We ran OFR2 on Cs2CdH4 (I4/mmm) and found that its theoretical bandgap energy is 1.97 eV.
We ran DFT-HSE06 on ZrGa (P4/mmm) and found that its density of states within about 0.2 eV of the Fermi energy is 0.518 states/eV per atom and its average Fermi velocity is 6.824 10⁵ m/s.
We ran SCAN on ZrTiAl6 (P4/mmm) (remark: doubtful: it includes the strain energy of another functional's geometry) and found that its E_f is -0.45 eV per atom.
We ran DFT-r2SCAN on Th2NAsO (P3m1) (+1.5% biaxial strain in the (0001) plane) and found that its a is 4.119 Å, its cell parameter along the c axis is 6.913 Å, its ρ is 9.302 g/cm3, its average nearest-neighbour interatomic distance is 2.486 Å, its minimum first-shell coordination distance d_min of As is 3.046 Å and its largest As–ligand distance in the first coordination shell is 3.596 Å.
We ran DFT-r2SCAN on NaLaO2 (R3m) and found that its E_f is -2.81 eV per atom.
When Cs2HgClBr3 (Immm) (+1% biaxial strain in the (100) plane, other dimensions held) is calculated with r2SCAN+rVV10+SOC, the energy relative to the unstrained structure is 1.048 meV per atom and the mean in-plane stress σ_∥ (positive = tensile) is 0.435 GPa.
When RhPdO2 (R-3m) is calculated with DFT-PBEsol, the volume per atom is 11.8 Å³ per atom.
We ran DFT-PBEsol on BaPbZnO2Br2 (Cm) and found that its bulk elastic modulus is 38 GPa.
We ran PBEsol+SOC on KFe2IO6 (R3) (remark: doubtful) and found that its electron band mass is 6.00 m0.
When MgZrF6 (C2/m) is calculated with DFT-HSE06, the theoretical E_g^dir is 9.152 eV.
We ran DFT-HSE06 on Co4Al2InGe (Pmmm) and found that its theoretical bandgap energy is 0.00 eV.
When In4Al2As3Sb3 (P3m1) is calculated with optB86b-vdW (remark: doubtful: it includes the strain energy of another functional's geometry), the E_f is -0.13 eV per atom.
We ran HISS on Nb3Rh (Fm-3m) and found that its lowest q = 0 optical phonon frequency ν_opt (minus sign if imaginary) is 180.9 1/cm.
When Lu3NbN4 (Cmmm) is calculated with DFT-PBEsol, the density of states within about 0.2 eV of the Fermi energy is 0.243 states/eV per atom, the G_VRH is 167.7 GPa, the polycrystalline Young's modulus (Hill) is 402.2 GPa, the Voigt-Reuss-Hill Poisson ratio ν_VRH is 0.199, the longitudinal acoustic velocity (polycrystalline average) is 6.217 km/s and the aggregate shear-wave velocity V_S is 3.810 km/s.
When TiCo2Al2 (I4/mmm) (P = 2 GPa) is calculated with DFT-HSE06 (remark: doubtful: it relaxed to a cell whose proportions differ from the given one's by over 8%), the lowest q = 0 optical phonon frequency ν_opt (minus sign if imaginary) is 170.1 1/cm.
When PbCdSn2Te4 (Pmmm) is calculated with r2SCAN+rVV10, the volume per atom is 31.2 Å³ per atom.
We ran optB88-vdW on orthorhombic WP and found that its density of states within about 0.2 eV of the Fermi energy is 0.433 states/eV per atom.
When In4TeN3 (Pm-3m) is calculated with PET-OMAD-S (machine-learned potential), the E_f is 0.83 eV per atom.
When Rb2Ag2SeTe (P-6m2) (-3% equibiaxial strain in (10-10)) is calculated with DFT-r2SCAN, the energy relative to the unstrained structure is 9.461 meV per atom and the mean in-plane stress σ_∥ (positive = tensile) is -1.643 GPa.
When VRuPtAu (Pmmm) is calculated with SOGGA, the magnetization M is 0.12 μB per atom.
We ran DFT-HSE06 on Ti3Ta3Si4 (Amm2) and found that its theoretical bandgap energy is 0.00 eV.
We ran mBJ on Li2GeSe3 (Imm2) and found that its electron band mass is 0.43 m0.
When Cu3O (P-31m) (P = 12 GPa) is calculated with HISS (remark: without LO-TO splitting), the highest-frequency Γ mode without LO–TO splitting is 518 1/cm.
We ran DFT-HSE06 on LiTaN2 (I-42d) and found that its volume per atom is 13.1 Å³ per atom.